DFT results

At the r²SCAN shifted to the HSE06 gap level, Ba<sub>3</sub>SrPu<sub>2</sub>O<sub>9</sub> [C2/m] shows a computed onset above band gap of 0.21 eV, an onset of direct absorption at 10 per μm of 4.40 eV, a direct absorption at 589 nm of 0.00 per μm and an efficiency of an ideal solar cell 0.5 μm thick by direct absorption of 6.6 %. According to r²SCAN, NbNiRu [Amm2] has a resistivity times mean free path along worst axis of 21.5 ×10⁻¹⁶ Ω m². According to r²SCAN+rVV10 shifted to the HSE06 gap, Rb<sub>4</sub>CePu<sub>3</sub>S<sub>8</sub> [R-3m] has a computed onset above band gap of 0.00 eV, an onset of direct absorption at 10 per μm of 3.10 eV, a direct absorption at 589 nm of 0.00 per μm and an efficiency of an ideal solar cell 0.5 μm thick by direct absorption of 11.8 %. According to r²SCAN+rVV10, La<sub>6</sub>FeAs<sub>2</sub> [P-62m] has an electrons per atom (filled shells, As 4s) of 1.5, a band centre from the Fermi level (filled shells, As 4s) of -10.76 eV, an electrons per atom (filled shells, As 4p) of 3.7 and a band centre from the Fermi level (filled shells, As 4p) of -2.93 eV. According to r²SCAN, BaAuSF [Cmme] has an elastic constant (C11) of 77.1 GPa, an elastic constant (C12) of 34.1 GPa, an elastic constant (C13) of 56.0 GPa, an elastic constant (C22) of 75.1 GPa, an elastic constant (C23) of 34.0 GPa and an elastic constant (C33) of 78.9 GPa. At the r²SCAN level, Ba<sub>2</sub>CaMg<sub>3</sub>Sn<sub>4</sub> [P-4m2] shows an electrons per atom (filled shells, Ba 5p) of 6.0, a band centre from the Fermi level (filled shells, Ba 5p) of -13.80 eV, an electrons per atom (filled shells, Sn 5s) of 1.7, a band centre from the Fermi level (filled shells, Sn 5s) of -6.87 eV, an electrons per atom (filled shells, Sn 5p) of 4.0 and a band centre from the Fermi level (filled shells, Sn 5p) of -1.52 eV. At the r²SCAN level, iridium-193 Mössbauer spectra of VIrGe [F-43m] shows an isomer shift against Ir metal (Ir) of 1.41 mm/s and a quadrupole splitting (Ir) of 0.00 mm/s. According to r²SCAN, Sr2InGa4Al3 [P-4m2] has a states at the Fermi level per eV per atom of its element (Sr 4d) of 0.14, a states at the Fermi level per eV per atom of its element (In 5s) of 0.087, a states at the Fermi level per eV per atom of its element (In 5p) of 0.12, a states at the Fermi level per eV per atom of its element (Ga 4s) of 0.038, a states at the Fermi level per eV per atom of its element (Ga 4p) of 0.20 and a states at the Fermi level per eV per atom of its element (Al 3p) of 0.14. According to r²SCAN+rVV10, Tc<sub>2</sub>Cl<sub>8</sub>F [C2/m] has a states at the Fermi level of 0.63 per eV per atom. At the r²SCAN+rVV10 level, FrKSb3 [Fmmm] shows a sunlight absorbed by an opaque piece of 72 %, a daylight through a 10 nm film of 58 %, a width of hyperbolic range of 0.00 eV and a mean interband ε2 from 800 to 2500 nm of 6.5. According to r²SCAN+rVV10, AuSn<sub>5</sub>Te<sub>4</sub> [I4/mmm] has a permittivity at 633 nm (ε1) of -17 and a permittivity at 633 nm (ε2) of 29. According to r²SCAN+rVV10, NaReO<sub>2</sub>F<sub>4</sub> [P-42<sub>1</sub>m] has a mean Bader basin volume (Na) of 8.0 Å³, a mean Bader basin volume (Re) of 8.8 Å³, a mean Bader basin volume (O) of 16.2 Å³ and a mean Bader basin volume (F) of 15.3 Å³. According to r²SCAN+rVV10, La<sub>6</sub>GeSe<sub>4</sub> [Cmcm] has a mean Bader charge (La) of 1.36 e, a mean Bader charge (Ge) of -2.07 e and a mean Bader charge (Se) of -1.53 e. At the r²SCAN level, Na<sub>2</sub>PdF<sub>6</sub> [P321] shows an electron density of states mass of 38 m_e, an effective density of conduction states at 300 K of 6e+21 per cm³, a distance to the next conduction band of 0.00 eV, a hole mass of 13 m_e, a hole density of states mass of 11 m_e and an effective density of valence states at 300 K of 9.2e+20 per cm³. According to r²SCAN, ScAgIn [P-6m2] has a net moment of 0.13 μB per atom. According to r²SCAN+U+rVV10, Cs<sub>2</sub>CuHgCl<sub>6</sub> [I4/mmm] has a volume of 27.9 Å³ per atom.